Task: estimate the HSE06 (partly with r²SCAN force constants) + T-matrix and Boltzmann transport result for Co on Zn's site in ZnInGaO4 (space group R3m) (ordered model, charge +1, 4 unpaired electrons, no free-carrier scattering, averaged over directions) (remark: the same calculation in r2SCAN missed its lab check on dopants that give free carriers; the defect's scattering is probably a little low; leaves out scattering by the defect's spin or reorientation; the change in the bonds probably reaches beyond the atoms calculated; the real, disordered material conducts heat much less well).
Answer: threshold defect concentration (lowering the lattice thermal conductivity at 300 K by 10%) 1.1e+20 cm⁻³

Q: What does r²SCAN + T-matrix and Boltzmann transport give for Nb_{Ga} in GaN (gallium nitride) (spin-1/2 defect with q = +1, phonon-electron scattering omitted, mean over crystal directions) (remark: this method missed its lab check on dopants that give free carriers; the defect's scattering is probably a little low; leaves out scattering by the defect's spin or reorientation)?
A: The threshold defect concentration (lowering the lattice thermal conductivity at 300 K by 10%) is 3.8e+18 cm⁻³ and the threshold defect concentration (lowering the lattice thermal conductivity at 300 K by 50%) is 6.8e+19 cm⁻³.

Task: estimate the HSE06 (partly with r²SCAN force constants) + T-matrix and Boltzmann transport result for interstitial F in α-Al2O3 (space group R-3c) (charge +1, no free-carrier scattering, averaged over directions) (remark: the same calculation in r2SCAN missed its lab check on dopants that give free carriers; the defect's scattering is probably a little low; may not be converged in the phonon mesh).
Answer: threshold defect concentration (lowering the lattice thermal conductivity at 300 K by 10%) 3e+19 cm⁻³ and threshold defect concentration (lowering the lattice thermal conductivity at 300 K by 50%) 4.4e+20 cm⁻³